With PBEsol + Boltzmann transport, we obtain for Al-terminated CsCl-type NiAl(111) with one adsorbed C atom per cell (128 Å² surface cell) (remark: the same calculation in r2SCAN missed its lab check on pure metals) a surface diffuseness 1 − p (0 = fully specular) of 0.827, a dρ/d(1/t) per surface in the thick-film limit of 12.94 μΩ cm nm, a diffuse electron scattering cross section per defect of 7.9 Å² and a Δ(ρd) at 1 defect/nm², relative to the clean surface of 1.24 μΩ cm nm.

With PBEsol + Boltzmann transport, we obtain for Si-terminated MnP-type NiSi(001) with 15.6 O atoms per nm², deposited at random and annealed (2 samples averaged, outermost atomic plane 0.59 Å from the next (Ni) plane at cleavage, simulation cell area 103 Å²) (remark: the same calculation in r2SCAN missed its lab check on pure metals; the bare face reconstructs in this cell) a surface diffuseness 1 − p (0 = fully specular) of 0.539, a ⟨Δρ·d⟩ per surface, average over current directions, thick film of 9.35 μΩ cm nm, a resistivity increase due to surface scattering times film thickness, per surface, for thick films carrying current along [010] of 13.96 μΩ cm nm and a resistivity increase due to surface scattering times film thickness, per surface, for thick films carrying current along [100] of 4.69 μΩ cm nm.

With PBEsol + Boltzmann transport, we obtain for hexagonal close-packed Ru(11-20) with randomly deposited, annealed Cl at an areal density of 3.8 atoms/nm² (mean value from 2 model surfaces, 80 Å² per periodic surface cell) (remark: the same calculation in r2SCAN missed its lab check; the samples are probably one ordered structure) a surface diffuseness 1 − p (0 = fully specular) of 0.774, a ⟨Δρ·d⟩ per surface, average over current directions, thick film of 5.99 μΩ cm nm, a resistivity increase due to surface scattering times film thickness, per surface, for thick films carrying current along [0001] of 3.12 μΩ cm nm and a resistivity increase due to surface scattering times film thickness, per surface, for thick films carrying current along [1-100] of 8.86 μΩ cm nm.

With PBEsol + Boltzmann transport, we obtain for CsCl-type IrAl(111), Ir termination, smooth bare surface (1×1 lateral periodicity) (remark: the same calculation in r2SCAN missed its lab check on pure metals) a surface diffuseness 1 − p (0 = fully specular) of 0.702, a dρ/d(1/t) per surface in the thick-film limit of 28.87 μΩ cm nm, a surface diffuseness 1 − p of the unrelaxed structure (0 = fully specular) of 0.706 and a thickness-normalised excess resistivity Δρ·d for one surface of a thick film, 100% diffuse scattering of 41.12 μΩ cm nm.

Calculations on fluorite CoSi2(211) with a flat, clean surface (primitive surface cell) with PBEsol + Boltzmann transport (remark: the same calculation in r2SCAN missed its lab check on pure metals) yield a surface diffuseness 1 − p (0 = fully specular) of 0.529, a ⟨Δρ·d⟩ per surface, average over current directions, thick film of 9.35 μΩ cm nm, a resistivity increase due to surface scattering times film thickness, per surface, for thick films carrying current along [01-1] of 6.39 μΩ cm nm, a resistivity increase due to surface scattering times film thickness, per surface, for thick films carrying current along [1-1-1] of 12.30 μΩ cm nm, a surface diffuseness 1 − p of the unrelaxed structure (0 = fully specular) of 0.562 and a thickness-normalised excess resistivity Δρ·d for one surface of a thick film, 100% diffuse scattering of 17.67 μΩ cm nm.

Calculations on I4/mmm Pt2Si(112) with one adsorbed Cl atom per cell (surface area per cell: 137 Å²) with PBEsol+SOC + Boltzmann transport (remark: the same calculation in r2SCAN missed its lab check on pure metals) yield a surface diffuseness 1 − p (0 = fully specular) of 0.871, a ⟨Δρ·d⟩ per surface, average over current directions, thick film of 27.13 μΩ cm nm, a resistivity increase due to surface scattering times film thickness, per surface, for thick films carrying current along [11-1] of 23.42 μΩ cm nm, a resistivity increase due to surface scattering times film thickness, per surface, for thick films carrying current along [1-10] of 30.86 μΩ cm nm, a diffuse electron scattering cross section per defect of 7.9 Å² and a Δ(ρd) at 1 defect/nm², relative to the clean surface of 2.47 μΩ cm nm.

With PBEsol+SOC + Boltzmann transport, we obtain for O/OsAl(110), CsCl-type substrate, O coverage of 15.7 atoms/nm² after random deposition and anneal (mean value from 2 model surfaces, 102 Å² per periodic surface cell) (remark: the same calculation in r2SCAN missed its lab check on pure metals; the bare face reconstructs in this cell) a surface diffuseness 1 − p (0 = fully specular) of 0.685, a ⟨Δρ·d⟩ per surface, average over current directions, thick film of 7.97 μΩ cm nm, a resistivity increase due to surface scattering times film thickness, per surface, for thick films carrying current along [001] of 6.02 μΩ cm nm and a resistivity increase due to surface scattering times film thickness, per surface, for thick films carrying current along [1-10] of 9.90 μΩ cm nm.

With LAK + Boltzmann transport, we obtain for D513 Cu2Al3(11-20) with a flat, clean surface (1×1 lateral periodicity) (remark: the same calculation in r2SCAN missed its lab check on pure metals) a surface diffuseness 1 − p (0 = fully specular) of 0.309, a ⟨Δρ·d⟩ per surface, average over current directions, thick film of 8.80 μΩ cm nm, a resistivity increase due to surface scattering times film thickness, per surface, for thick films carrying current along [0001] of 11.84 μΩ cm nm, a resistivity increase due to surface scattering times film thickness, per surface, for thick films carrying current along [1-100] of 5.71 μΩ cm nm, a surface diffuseness 1 − p of the unrelaxed structure (0 = fully specular) of 0.278 and a thickness-normalised excess resistivity Δρ·d for one surface of a thick film, 100% diffuse scattering of 28.44 μΩ cm nm.